## BaNiGa2 in Cmcm, (001) surface, 10.6 Å film
PBEsol results
calculated band gap: 0.0 eV